Computed values

1. Mn22PdB6 [Fm-3m]: r²SCAN volumetric mass density 6.97 g/cm3, decomposition energy ΔE_d (compound minus competing phases) 58 meV per atom, atomization energy per atom 4.04 eV atom⁻¹, DOS at the Fermi level 0.39 per eV per atom
2. indium(III) selenide [R3m]: r2SCAN+rVV10 volumetric mass density 5.68 g/cm3, decomposition energy ΔE_d (compound minus competing phases) -27 meV per atom, atomization energy per atom 3.36 eV atom⁻¹ [measured: In2Se3 (hexagonal): density = 5.8 g/cm³ (298 K); In2Se3 (phase not stated): cohesive energy = 3.05 eV per atom (heats of formation)]
3. MnVSe3F [C2/m]: r2SCAN+rVV10 volumetric mass density 5.24 g/cm3, decomposition energy ΔE_d (compound minus competing phases) 46 meV per atom, atomization energy per atom 4.21 eV atom⁻¹, DOS at the Fermi level 0.32 per eV per atom
4. In2SnO4 [I4/mmm]: r2SCAN+rVV10 volumetric mass density 6.57 g/cm3, decomposition energy ΔE_d (compound minus competing phases) 131 meV per atom, atomization energy per atom 4.53 eV atom⁻¹
5. ScGa3O3 [P-31m]: r²SCAN volumetric mass density 4.62 g/cm3, decomposition energy ΔE_d (compound minus competing phases) 309 meV per atom, atomization energy per atom 4.84 eV atom⁻¹, DOS at the Fermi level 0.09 per eV per atom
6. CuFeO2 [I-4m2]: r2SCAN+U volumetric mass density 4.43 g/cm3, decomposition energy ΔE_d (compound minus competing phases) 120 meV per atom [measured: CuFeO2 (delafossite, R-3m): density = 5.41 g/cm³ (natural mineral)]
7. Mg3VN2Se2 [Pca21]: r2SCAN+rVV10 volumetric mass density 3.96 g/cm3, decomposition energy ΔE_d (compound minus competing phases) 69 meV per atom, atomization energy per atom 4.47 eV atom⁻¹
8. SrRhAs [P213], no spin: r2SCAN+rVV10 volumetric mass density 6.42 g/cm3, atomization energy per atom 4.60 eV atom⁻¹, DOS at the Fermi level 0.225 per eV per atom